DFT results

With HSE06 hybrid DFT, we obtain for SrMgGa3 (I-4m2, tetragonal) a bulk modulus of 49 GPa.
Calculations on MgNb2O6 (C2/m, monoclinic) with r2SCAN meta-GGA yield a bulk modulus of 116 GPa.
Calculations on CdZn5S4Se2 (P3m1, trigonal) with MACE-MPA-0+D3(BJ) (machine-learned potential) yield a bulk modulus of 68 GPa.
With DFT (PBEsol), we obtain for WTiSn2S8 (C2/m, monoclinic) a bulk modulus of 36 GPa.